DFT results

Ir8In (space group I4/mmm) was studied in DFT-r2SCAN, where its cell parameter a equals 8.271 angstrom and its lattice constant c equals 3.897 angstrom. A two-dimensional (2D) nanosheet of HfTeSe₄ (space group C2/m) (2 layers) was studied in HSE03+SOC, where its electron affinity χ equals 4.65 eV. Vanadium replacing Mn in MnPd₅S (space group P4/mmm) (1 in 4) was studied in DFT-r2SCAN, where its cell parameter a equals 3.941 angstrom, its lattice constant c equals 6.838 angstrom, its ⟨d⟩ from the doped site to its 12 NNs equals 2.758 angstrom and its ΔV/V (per-atom volumes) equals -0.069 %. Within MACE-MPA-0+D3(BJ) (machine-learned potential), In5GaSe3S3 (space group Cm) is found to have a volume of 27.9 Å³/atom. Neutral Sn_Pd in PdCuSn (space group I4/mmm) (30-atom cell) was studied in DFT-PBEsol, where its density of states within about 0.4 eV of the Fermi energy equals 0.330 states/eV per atom. LaY₄Au₅ (space group P4/mmm) was studied in DFT-HSE06, where its calculated band-gap energy equals 0.00 eV. Within DFT-HSE06, NaLi₃N₁₂ (space group C2/m) is found to have an electron band mass of 1.12 m_0. Within DFT-r2SCAN, neutral Va_Cl (4-fold site) in SrClBr (space group Pm) (24-atom cell) is found to have a total spin magnetic moment of the cell of 1 μ_B and a largest atomic spin magnetic moment of 0.030 μ_B. Within DFT-r2SCAN, the (001) surface of tetragonal YC2 (space group I4/mmm) (6.1 Å film) is found to have an avg. NN distance r_NN of 1.643 angstrom, a vertical distance between the film's topmost and bottommost nuclei of 4.327 angstrom and a shortest interatomic distance of 1.293 angstrom. ScZrRh₂ (space group Fm-3m) was studied in DFT-HSE06, where its density of states within about 0.2 eV of the Fermi energy equals 0.643 states/eV per atom and its mean Fermi velocity ⟨v_F⟩ equals 5.020 10⁵ m/s. Within DFT-PBEsol, neutral In_Ga in Sc₅In₄Ga (space group P4/mmm) (40-atom cell) is found to have a density of states within about 0.4 eV of the Fermi energy of 0.845 states/eV per atom. a (10-10)-oriented Zr₃O surface (space group R-3c) (4.8 Å film) was studied in optPBE-vdW, where its density of states within about 0.2 eV of the Fermi energy equals 0.955 states/eV per atom. SrZnOTe (space group Cmc2₁) was studied in MACE-MPA-0+D3(BJ) (machine-learned potential) (remark: without LO-TO splitting), where its highest optical phonon frequency at Γ equals 453 cm^-1. Within DFT (LDA), neutral Va_Ge (site 1 of 7) in Ge₇Si₂C₃ (space group Cm) (36-atom cell) is found to have a density of states within about 0.4 eV of the Fermi energy of 0.106 states/eV per atom. Within vdW-DF-C09, Zr₄Mn (space group I4/m) is found to have a density of states within about 0.2 eV of the Fermi energy of 1.109 states/eV per atom. Within DFT-r2SCAN, a neutral Pd vacancy in HfPtPd2 (space group Cmcm) (32-atom cell, from the pure elements) is found to have a formation energy of 2.00 eV.